N2O adsorbed on Ir(111) precovered with 2.5 Me-amd per nm², 1.61 nm² cell, Me-amd: N,N'-dimethylacetamidinate; r2SCAN+rVV10//rev-vdW-DF2 (remark: the same calculation in rev-vdW-DF2 missed its lab check on clean surfaces; the clean surface's cell may differ in width); ΔE_ads relative to the clean surface (positive = weaker adsorption): -0.50 eV
Ru(cymene)(tmm) adsorbed on Ru(0001) precovered with 1.9 tmm per nm², 1.59 nm² cell, cymene: p-cymene, tmm: trimethylenemethane; r2SCAN+rVV10//rev-vdW-DF2 (remark: the same calculation in rev-vdW-DF2 missed its lab check on clean surfaces; it binds differently on the clean surface); ΔE_ads relative to the clean surface (positive = weaker adsorption): 1.10 eV
SiH2Cl2 adsorbed on Ni/Si-terminated NiSi(111) precovered with 1.9 Me-amd per nm², 1.54 nm² cell, Me-amd: N,N'-dimethylacetamidinate; RPBE//rev-vdW-DF2 (remark: the same calculation in rev-vdW-DF2 missed its lab check on clean surfaces; an adsorbed state may be short-lived; the search may have missed a lower arrangement of the layer; the clean surface's cell may differ in width); ΔE_ads relative to the clean surface (positive = weaker adsorption): -0.13 eV
MoO2F2 adsorbed on Mo(110) with an B precoverage of 23.2 nm⁻², 1.12 nm² cell; RPBE//rev-vdW-DF2 (remark: the same calculation in rev-vdW-DF2 missed its lab check on clean surfaces; it may split as it lands); ΔE_ads relative to the clean surface (positive = weaker adsorption): 1.81 eV
HCO_ad on the rhodium (211) facet already bearing Cp ligands at a surface density of 1.7 nm⁻², 1.78 nm² cell; r2SCAN+rVV10//rev-vdW-DF2 (remark: the same calculation in rev-vdW-DF2 missed its lab check on clean surfaces; the search may have missed a lower arrangement of the layer; the slab's lower magnetic state isn't used; the clean surface's cell may differ in width); ΔE_ads relative to the clean surface (positive = weaker adsorption): 0.13 eV
SiHI2 on Co/Si-terminated CoSi(100) + 0.6 iPr-dad/nm² precoverage, 1.56 nm² cell, iPr-dad: 1,4-diisopropyl-1,4-diazabutadiene; RPBE//rev-vdW-DF2 (remark: the same calculation in rev-vdW-DF2 missed its lab check on clean surfaces; an adsorbed state may be short-lived; the clean surface's cell may differ in width); ΔE_ads relative to the clean surface (positive = weaker adsorption): 0.22 eV
Mo((CH3)3CN)2(N(CH3)2)2 adsorbed on Si-terminated tetragonal MoSi2(112) precovered with 4.8 CH3 per nm², 1.65 nm² cell; rev-vdW-DF2 (remark: this method missed its lab check on clean surfaces; it binds differently on the clean surface); ΔE_ads relative to the clean surface (positive = weaker adsorption): 2.50 eV
SiH3N(CH3)2 adsorbed at 0.7 iPr-DAD nm⁻² precoverage on the Si-terminated CoSi2(111) surface, 1.49 nm² cell, iPr-dad: 1,4-diisopropyl-1,4-diazabutadiene; r2SCAN+rVV10//rev-vdW-DF2 (remark: the same calculation in rev-vdW-DF2 missed its lab check on clean surfaces; it may split as it lands; the clean surface's cell may differ in width); ΔE_ads relative to the clean surface (positive = weaker adsorption): 0.10 eV